First-principles data

When the etch step (*O)3SiF + FNO(g) → (*O)2SiF2 + *ONO (FNO breaking the Si-O back bond) on amorphous SiO2 with an areal fluorine density of 4.1 atoms/nm² (at the Si that starts bonded to F at 1.56, O at 1.61, O at 1.62 and O at 1.64 Å, whose 1.64 Å bond breaks, 1.45 nm² cell) is calculated with HSE06-D3(BJ)//r²SCAN+rVV10 with a ωB97M-V cluster correction (remark: r2SCAN+rVV10 missed its lab check on barriers; a lower path may exist; one patch of a glass that a learned potential made; one site of one small amorphous model; the surface is metastable, as it has a lower form), the barrier height ΔE‡ above the adsorbed pre-reaction complex is 0.74 eV, the transition-state energy minus the sum of the isolated reactant energies is 0.48 eV, the reverse barrier is 1.72 eV and the Ea,overall (largest value of later-state energy minus earlier-state energy) is 0.74 eV.